Simulation summary

| compound | space group | functional | result |
|---|---|---|---|
| Zr3Fe8Ga | P3m1 | r2SCAN | elastic constant (C11) 244 GPa; elastic constant (C12) 88.5 GPa; elastic constant (C13) 77.9 GPa; elastic constant (C33) 258 GPa; elastic constant (C44) 54.7 GPa; elastic constant (C14) 4.0 GPa |
| triclinic Ag3AuTe2 | No. 2 | r2SCAN+rVV10 | elastic constant (C24) -5.7 GPa; elastic constant (C25) 0.9 GPa; elastic constant (C26) 6.6 GPa; elastic constant (C34) -5.9 GPa; elastic constant (C35) 6.1 GPa; elastic constant (C36) -2.9 GPa |
| orthorhombic Ca2Pd2Al | No. 71 | r2SCAN | elastic constant (C44) 21.1 GPa; elastic constant (C55) 25.3 GPa; elastic constant (C66) 38.0 GPa |
| monoclinic Ga3AlN4 | No. 6 | r2SCAN | elastic constant (C11) 404 GPa; elastic constant (C12) 96.6 GPa; elastic constant (C13) 96.9 GPa; elastic constant (C22) 374 GPa; elastic constant (C23) 134 GPa; elastic constant (C33) 373 GPa |